When rhombohedral Pd2Cu2Zn3Sn [#166] is calculated with PBEsol, the magnetic moment per atom is 0.0 μB/atom.

We ran r²SCAN+rVV10 on AgAuF4 [I4/mcm] and found that its magnetic moment per atom is 0.0 μB/atom.